When Sb<sub>4</sub>SeTe<sub>5</sub> in Cm (at 4 GPa) is calculated with PBEsol+D3, the volume is 27.8 Å³/atom. We ran PBE on Sr<sub>2</sub>HfZrO<sub>6</sub> in P2<sub>1</sub>/c (+1.6% biaxial strain in the (001) plane) and found that its volume is 14.3 Å³/atom. When RuCoAl<sub>2</sub> in P4/mmm is calculated with PBE, the elastic Debye temperature is 560.8 K. We ran SevenNet-0 (machine-learned potential) on a sheet of GeSc2S2Te2 (-1% biaxial strain in its plane) and found that its energy relative to the unstrained cell is 1.494 meV/atom and its mean in-plane stress, positive in tension is -1.266 N/m. We ran r²SCAN on Sr<sub>4</sub>CuCoN<sub>4</sub> in C2/m (+0.5% biaxial strain in the (001) plane) and found that its volume is 18.4 Å³/atom. When ZrTi2N3 in P-3m1 (P3m1 order with 17% unlike pairs) is calculated with r²SCAN, the density of states within about 0.4 eV of the Fermi level is 0.356 states/eV per atom. We ran WC on Mg<sub>2</sub>SSe in P4/mmm (+0.75% uniaxial strain along [110]) and found that its mean electron effective mass is 0.31 m_e. When a freestanding sheet of Ga<sub>2</sub>TeSe (+3% biaxial strain in its plane) is calculated with LDA (remark: doubtful), the ionization energy is 5.92 eV. We ran PBEsol on In<sub>2</sub>Ga<sub>3</sub>P<sub>2</sub>As<sub>3</sub> in Imm2 (remark: doubtful: the gap is so narrow that the bands may be inverted) and found that its mean electron effective mass is 0.03 m_e. We ran r²SCAN on Mn<sub>2</sub>Fe<sub>3</sub>Ni<sub>7</sub> in Fmmm (+1% biaxial strain in the (001) plane) and found that its density of states within about 0.4 eV of the Fermi level is 0.648 states/eV per atom, its spin polarisation near the Fermi level is -52.60 % and its largest spin moment on one atom is 3.404 μB. We ran SevenNet-0+D3(BJ) (machine-learned potential) on B1 gallium(III) nitride (-4.5% biaxial strain in the (001) plane, other dimensions held) and found that its energy relative to the unstrained cell is 78.01 meV/atom and its mean in-plane stress, positive in tension is -30.58 GPa. When BiScN2 in C2/m is calculated with PET-MAD-S 1.6+D3(BJ) (machine-learned potential), the lowest optical phonon at the zone centre (negative if imaginary) is 70.66 cm⁻¹.